{"compound": "gas-phase protolysis Pt(MeCp)(CH3)2Cl + HCl → Pt(MeCp)(CH3)Cl2 + CH4", "method": "ωB97X-D3(BJ)", "transition-state entropy at 298 K and 1 bar (relative to the separated reactants, singlet path, step 1 of 2) [J/(mol K)]": -152.7, "zero-point contribution to the transition-state enthalpy (relative to the separated reactants, singlet path, step 1 of 2) [kJ/mol]": 1.1}
{"compound": "gas-phase ligand exchange Hf(N(CH3)2)3Cp + AlH3 → HfH(N(CH3)2)3 + AlH2Cp", "method": "ωB97X-D3(BJ)", "transition-state entropy at 298 K and 1 bar (relative to the separated reactants, singlet path, step 1 of 2) [J/(mol K)]": -166.0, "zero-point contribution to the transition-state enthalpy (relative to the separated reactants, singlet path, step 1 of 2) [kJ/mol]": 10.2}
{"compound": "the gas-phase ligand exchange PtH2(MeCp)(CH3) + AlH3 → PtH3(MeCp) + AlH2(CH3)", "method": "ωB97X-D3(BJ)", "transition-state entropy at 298 K and 1 bar (relative to the separated reactants, singlet path, step 2 of 2) [J/(mol K)]": -154.1, "zero-point contribution to the transition-state enthalpy (relative to the separated reactants, singlet path, step 2 of 2) [kJ/mol]": 7.1}
{"compound": "oxygen atom transfer between RuH₂(PF₃)₃ and N₂O to give RuH₂(O)(PF₃)₃ and N₂ in the gas phase", "method": "ωB97X-D3(BJ)", "transition-state entropy at 298 K and 1 bar (relative to the separated reactants, triplet path, step 1 of 2) [J/(mol K)]": -146.0, "zero-point contribution to the transition-state enthalpy (relative to the separated reactants, triplet path, step 1 of 2) [kJ/mol]": -4.6}